Within RPBE at r2SCAN's lattice, the silicon–nitrogen complex ($\mathrm{Si_{Y}}$–$\mathrm{N_{O}}$) in cubic yttrium oxide (charge +4, C1 symmetry, local vibrational mode: the 2nd highest of 6) (remark: its lab check passed, but had no case like this) is found to have a harmonic frequency ω of 928 cm^-1.

An O atom (bonded to 2 In and 1 Ga; to 2 In and 2 Ga without the defect; 2.88 Å from the defect) at an O vacancy (charge +2; the missing O was bonded to 3 In and 1 Ga; nearest metals Ga at 2.3 Å, In at 2.3 Å, In at 2.4 Å, In at 2.7 Å and Ga at 2.9 Å) in amorphous indium gallium oxide with an atomic In:Ga ratio of 1:2 was studied in HSE06 on r2SCAN geometries (remark: such values missed their lab check; a learned potential made the glass), where its ¹⁷O quadrupole coupling constant (C_Q) equals 3.08 MHz.

Within r²SCAN, an In atom (bonded to 6 O; 3.62 Å from the defect) at an O vacancy holding one H (charge -1; as H on metal; the missing O was bonded to 4 In; nearest metals In at 2.1 Å, In at 2.1 Å, In at 2.5 Å, In at 2.6 Å and In at 2.8 Å) in amorphous indium gallium zinc oxide with an atomic ratio of In:Ga:Zn = 3:1:1 (remark: not checked against measurements; a learned potential made the glass; it may ionize in a larger cell; metals trap two of the electrons, and in HSE06 such forms are almost never as stable as charge +1; without the cell's charged background, about 0.2 eV higher per unit of positive charge; with the core hole its sign may differ) is found to have an initial-state indium 1s core-electron binding energy minus its mean value in the film without defects of -0.44 eV and an initial-state ΔBE(In 1s) vs. the same atom without the defect of -0.08 eV.

Re on Al's site in InAl7N8 (Cm) (an ordered alloy, on the 4b site with 4 N neighbours at a mean 1.90 Å) was studied in DD-RSH-CAM, where its nearest-neighbor Re-N distance (charge state +1) equals 1.93 Å, its Re displacement from the ideal lattice site, charge state +1 equals 0.23 Å, its nearest-neighbor Re-N distance (charge state 0) equals 2.00 Å, its Re displacement from the ideal lattice site, charge state 0 equals 0.30 Å, its nearest-neighbor Re-N distance (charge state -1) equals 2.11 Å and its Re displacement from the ideal lattice site, charge state -1 equals 0.20 Å.

Al(CH$_{3}$)$_{3}$I* dissociation into Al(CH$_{3}$)$_{3}$* and I* on Al-terminated Al$_{3}$Ta(110) with 8.6 preadsorbed C atoms per nm² (1.4 nm² cell) was studied in rev-vdW-DF2 (remark: this method missed its lab check on clean surfaces' barriers; the layer has a lower arrangement that the search missed; the surface itself rearranges; counts from the reactant's rearranged layer; may include a further rebuilding of the surface; the saddle is mainly another motion than the bond's breaking; the clean surface's value is doubtful), where its change in transition-state energy from the clean surface, with both energies relative to the gas equals -0.92 eV.

One H2 molecule in amorphous GeSe2 (at one cell's lowest site, centred 3.4 Å from the nearest atom of the undisturbed glass, closest contact H to Se 3.24 Å, at rest) was studied in r2SCAN+rVV10 (remark: a learned potential made the glass), where its QTAIM charge of the molecule equals -0.02 e, its guest molecule bond length equals 0.747 Å, its largest atomic displacement u$_{max}$ (glass atoms only) equals 0.04 Å and its strain energy stored in the glass equals 0.00 eV.

The reaction Ga-O + HCl → Ga-Cl + H-O of one molecule with one Ga-O bond in InGaZnO$_{4}$ (amorphous) (at one 1.92 Å bond picked as typical, with the attacked Ga bonded to 5 O, and the leaving O to 1 Ga, 2 Zn and 1 In at angles of 102°, 105° and 109° to the bond, before the molecule comes) was studied in r2SCAN+rVV10 (remark: a learned potential made the glass), where its Bader charge on the attacked Ga atom equals 1.93 e and its Bader charge of the leaving oxygen equals -1.27 e.

Within ωB97M-V/SMD//B3LYP-D4, the intermediate in the aqueous oxidation of the Ge-Si bond of GeH(SiH3)(OH)-SiH3 (a cluster model of SiGe) by peracetic acid with HF (3 further explicit waters, etchant at 1 mol/L, its parts already together, multistep oxidation; at this point: with the bond whole) is found to have a Wiberg bond order between the central Ge and the leaving Si of 0.87, a charge of the central Ge in Knizia's intrinsic atomic orbital scheme of 0.37 e and a q$_{IAO}$(leaving Si) of 0.60 e.

Within r2SCAN with semicore states, a Ga atom (bonded to 4 O at 1.80 to 1.89 Å) (the higher in coupling of 2 such) in amorphous indium gallium zinc oxide with an atomic ratio of In:Ga:Zn = 1:2:1 (defect-free, quenched sample 5) (remark: such values missed their lab check; a learned potential made the glass) is found to have a ⁷¹Ga C_Q of 19.7 MHz.

Within ωB97M-V/C-PCM//B3LYP-D4, the aqueous cleavage of the Si-C bond of the corner unit SiH-CH$_{2}$ of the Si$_{4}$(CH$_{2}$)$_{6}$ cage, H-terminated at its other corners (cluster model of SiC), by HF$_{2}$⁻ (3 further explicit waters, etchant at 1 mol/L, direct path with no adduct) (remark: this method missed its lab check; the change with temperature is unreliable) is found to have a log10 of the Eyring rate constant per bond (s⁻¹) at 80 °C and 1 M etchant of -13.6.

Within DD-PBE0 on HSE06 geometries, a manganese-for-lanthanum substitution in hexagonal lanthanum oxide (No. 164) (charge 0, spin 2, about C1 symmetry, nucleus: La with 7 O at 2.34 to 2.98 Å, 3.91 Å from the atom with the most spin) is found to have a Voronoi atomic spin population ρ of 0.003 electrons.

Within PBEsol on HSE06 geometries, a rhodium-for-tin substitution in rutile tin dioxide (No. 136) (charge +1, spin 1, about D2h symmetry, nucleus: Sn with 6 O at 2.06 to 2.08 Å, 5.87 Å from the atom with the most spin, mean of 4 alike) (remark: the isotropic part lacks core polarization) is found to have an isotropic ¹¹⁹Sn hyperfine coupling constant A$_{iso}$ of 2.78 MHz and a ¹¹⁹Sn dipolar hyperfine coupling T (A∥ = a$_{iso}$ + 2T) of -0.55 MHz.

gaseous GeF2Cl (name: chlorodifluorogermyl radical) was studied in binary-encounter-Bethe (BEB) theory on G0W0 levels//ωB97X-D3(BJ) (remark: not checked against measurements), where its Maxwell-averaged electron ionisation rate coefficient ⟨σv⟩ at T$_{e}$ = 2 eV equals 8e-17 m³/s, its Maxwell-averaged electron ionisation rate coefficient ⟨σv⟩ at T$_{e}$ = 3 eV equals 8.9e-16 m³/s, its Maxwell-averaged electron ionisation rate coefficient ⟨σv⟩ at T$_{e}$ = 5 eV equals 7.5e-15 m³/s and its Maxwell-averaged electron ionisation rate coefficient ⟨σv⟩ at T$_{e}$ = 10 eV equals 4.7e-14 m³/s.

Within r2SCAN+rVV10, the band of the Hf-F stretch of F bonded to Hf and Mo (mixed with the symmetric Mo-F stretch of F bonded to Hf and Mo; the highest in wavenumber of 3 such; one mode per cell) at the reacting site after the step MoF6 → MoF5* + F* on bare monoclinic HfO2(-111) (1.3 nm² cell) (remark: not checked against measurements; other bonds also changed, which the equation doesn't show; the product may have lower forms) is found to have an infrared intensity I$_{⊥}$ (per cell, field perpendicular to the surface plane) of 150 km/mol.

The band of the antisymmetric Mo-F stretch of F bonded to Mo (mixed with the bend of OH bonded to two Al; the higher in wavenumber of 2 such; 2 modes per cell) at the reacting site after the step O-H* + MoF6 → O-MoF5* + HF on surface-hydroxylated α-Al$_{2}$O$_{3}$(0001) with bridge-bonded OH at an areal density of 15.3 nm⁻² (1.4 nm² cell) was studied in rev-vdW-DF2 (remark: such values missed their lab check in r2SCAN+rVV10; the product may have lower forms; less sure, as it couples to atoms that were held), where its ω$_{harm}$ (intensity-weighted mean) equals 597 cm^-1.

Within HSE06, the fluorine–vacancy complex ($\mathrm{F_{i}}$–$\mathrm{Vac_{Ca}}$) in cubic calcium fluoride (in its lowest form at each charge) (remark: the supercell may bias an open shell's anisotropy; not checked against measurements) is found to have a formation energy relative to the unstrained crystal at -1.5% hydrostatic volume strain, defect charge 0 of 97 meV, a formation energy relative to the unstrained crystal at +1.5% hydrostatic volume strain, defect charge 0 of -106 meV, an E$_{f}$(ε) − E$_{f}$(0) for charge state q = 0, biaxial strain ε = -2% in the (001) plane, most favorable orientation of 101 meV, an E$_{f}$(ε) − E$_{f}$(0) for charge state q = 0, biaxial strain ε = +2% in the (001) plane, most favorable orientation of -334 meV, a formation energy at -1% strain under [110] uniaxial stress relative to the unstrained crystal, charge state 0, energetically most favourable orientation of -1 meV and a formation energy at +1% strain under [110] uniaxial stress relative to the unstrained crystal, charge state 0, energetically most favourable orientation of -54 meV.

a Si dangling bond (backed by three N) with P in place of the Si near the interface of Si3N4 on the polar faces of GaN (5.1 Å into the amorphous Si3N4 from interface 2, the N face, (000-1), of GaN against Si3N4) was studied in HISS (remark: one site in one model; shallow levels aren't counted; the defect moves or rebonds away from this site), where its stable charge state q at E$_{F}$ = E$_{V}$ (GaN) equals 2 e and its stable charge q at the GaN conduction-band edge Fermi level position equals -1 e.

Within r²SCAN, the C-N pair (interstitial C and interstitial N) in cobalt (No. 225) (108-site supercell, 3.70 Å apart, sharing 1 host neighbour, C beside 6 Co, N beside 6 Co) is found to have a change in relaxation volume upon pair formation of 0.6 Å3, a greatest distance moved by a host atom of 0.17 Å, a QTAIM atomic charge q(C) of -0.97 e, a nearest C–Co separation of 1.82 Å, a QTAIM atomic charge q(N) of -1.22 e and a nearest N–Co separation of 1.84 Å.

Within PW6B95-D3(BJ)//ωB97X-D3(BJ), the homogeneous gas reaction in which MoO$_{2}$F$_{2}$ and SiH$_{2}$I$_{2}$ swap ligands to yield MoO$_{2}$FI and SiH$_{2}$FI (remark: not checked against measurements) is found to have a molar reaction enthalpy Δ$_{r}$H at T = 298 K of -55.6 kJ/mol.

A nickel-for-titanium substitution in rutile (titanium dioxide) (charge -1, spin 1/2, about C2h symmetry, nucleus: Ni with 6 O at 1.91 to 2.05 Å, part of the defect and with the most spin) was studied in PBEsol on HSE06 geometries, where its Voronoi atomic spin population ρ equals 0.735 electrons.

the decomposition of adsorbed Si$_{2}$H$_{6}$ to adsorbed SiH$_{3}$SiH$_{2}$ and adsorbed H on silicon-terminated Mo$_{3}$Si(110) with 8.9 preadsorbed silicon atoms per square nanometer (1.35 nm² cell) was studied in RPBE//rev-vdW-DF2 (remark: not checked against measurements), where its reaction energy at infinite separation of the adsorbed species equals -0.96 eV.

interstitial H near the interface of SiO2 on relaxed Si0.75Ge0.25(001) (0.2 Å into the Si0.75Ge0.25 from interface 1, bonded to 2 Si at charge +1, bonded to 1 Si at charge -1, Fermi level at the VBM of Si0.75Ge0.25, against H2 molecules) was studied in HSE06 (remark: one site in one model; not checked against measurements), where its formation energy (q = +1) equals 0.55 eV and its formation energy (q = 0) equals 1.45 eV.

Within r2SCAN+rVV10 with HSE06 band edges, Ge on S's site in stibnite Sb2S3 (Pnma) (on the 4c site with 3 Sb neighbours at a mean 2.75 Å) (remark: a further charge may be stable) is found to have a most positive thermodynamically stable charge state of 4 e and a lowest stable charge state of -2 e.

a (V_O + 2H) defect near the interface of amorphous HfO$_{2}$ with a MoS$_{2}$ monolayer (1.1 Å into the amorphous HfO2 from interface 1) was studied in HISS (remark: one site in one model; one charge is only metastable; the passivant doesn't stay bonded at the defect; the defect moves or rebonds away from this site; the same calculation in HSE06 missed its lab check), where its defect level (+4/+2) above the valence band edge of monolayer MoS$_{2}$ equals 2.29 eV.